[r²SCAN] the Σ17 (530)[001] symmetric tilt grain boundary in bcc Ta: shortest Ta-Ta distance = 2.61 Å